Computed values

## V$_5$Mo$_7$ in C2/m, No. 12
PET-OMAD-S (machine-learned potential) results
bulk modulus K: 223 GPa

## HfRhNiZn in I$\bar{4}$m2, No. 119
GGA-PBEsol results
bulk modulus K: 186 GPa

## CsLiCd$_3$O$_4$ in Cm, No. 8
r²SCAN results
bulk modulus K: 76 GPa

## La$_2$HfZrPt$_2$ in Ibam, No. 72
GGA-PBEsol results
bulk modulus K: 96 GPa

## TaPtNiCu in I$\bar{4}$m2, No. 119
EAM (force field) results
bulk modulus K: 199 GPa

## Y$_3$TaO$_7$ in C222$_1$, No. 20
r²SCAN results
bulk modulus K: 147 GPa

## Fe$_3$GaSi$_2$ in P6/mmm, No. 191
GGA-PBEsol results
bulk modulus K: 179 GPa

## Ga$_4$AlN$_2$As$_3$ in R3m, No. 160
PET-OMAD-S (machine-learned potential) results
bulk modulus K: 91 GPa

## Fe$_6$PtPdNi$_2$ in P4mm, No. 99
GGA-PBEsol results
bulk modulus K: 204 GPa

## TiNbRh$_6$In$_4$ in I4/mmm, No. 139
r²SCAN results
bulk modulus K: 172 GPa

## HgSe in Cmc21
r²SCAN results
bulk modulus K: 50 GPa
expt.: HgSe (zincblende, F-43m): bulk modulus = 50 GPa

## Fe3Co5Pt in Imm2
EAM (force field) results
bulk modulus K: 168 GPa

## BaSrSn$_2$F$_{12}$ in R$\bar{3}$m, No. 166
GGA-PBEsol results
bulk modulus K: 57 GPa

## MgHgZn$_2$Se$_2$S$_2$ in Cm, No. 8
HSE06 results
bulk modulus K: 59 GPa

## CoPt$_5$Ni$_6$ in Immm, No. 71
EAM (force field) results
bulk modulus K: 208 GPa

## Cs$_3$Rb$_2$CuBiSb in R3m, No. 160
GGA-PBEsol results
bulk modulus K: 14 GPa

## Hf$_2$Ti$_4$SiGeO$_{16}$ in Immm, No. 71
SevenNet-0 (machine-learned potential) results
bulk modulus K: 203 GPa

## Zr$_2$VCu$_3$ in R$\bar{3}$m, No. 166
PET-OMat-S (machine-learned potential) results
bulk modulus K: 120 GPa

## Rb2Na2Mg3CdBi4 in Fmm2
r²SCAN results
bulk modulus K: 17 GPa

## Pd$_5$CuGa$_6$ in Cmmm, No. 65
PET-OMat-S (machine-learned potential) results
bulk modulus K: 122 GPa

## Ti$_7$VC$_4$ in R3m, No. 160
HSE06 results
bulk modulus K: 160 GPa

## BaGa4O7 in Pmn21
MACE-MPA-0 (machine-learned potential) results
bulk modulus K: 26 GPa

## Hf$_2$RuRh in P4/mmm, No. 123
BLYP results
bulk modulus K: 176 GPa

## Ti$_7$Co$_6$ in R$\bar{3}$m, No. 166
GGA-PBEsol results
bulk modulus K: 184 GPa

## La4Y4Bi3Sb in I4mm
GGA-PBEsol results
bulk modulus K: 58 GPa

## NaLa$_2$TlSe$_2$S$_2$ in P2/m, No. 10
GGA-PBEsol results
bulk modulus K: 40 GPa

## ScNb$_2$B$_6$ in P6/mmm, No. 191
PET-MAD-S 1.6 (machine-learned potential) results
bulk modulus K: 198 GPa

## Sn$_3$Se$_2$S$_4$ in P$\bar{1}$, No. 2
PET-OMat-S+D3(BJ) (machine-learned potential) results
bulk modulus K: 37 GPa

## HfZr$_5$Au$_2$N$_2$ in I4/mmm, No. 139
r²SCAN results
bulk modulus K: 172 GPa

## LaPt$_4$Pd in P6/mmm, No. 191
PET-OMat-S (machine-learned potential) results
bulk modulus K: 164 GPa

## CsRb3Au4 in R-3m
PET-OMat-S (machine-learned potential) results
bulk modulus K: 12 GPa

## Sc3HfSn2C2 in P3m1
PET-MAD-S 1.6 (machine-learned potential) results
bulk modulus K: 94 GPa